Simulation summary

| compound | symmetry | theory | mixing energy relative to AgAlS$_2$ and AgGaS$_2$ in the P3m1 structure [meV/atom] |
|---|---|---|---|
| Ag3AlGa2S6 | P31m | optB86b-vdW | 1.671 |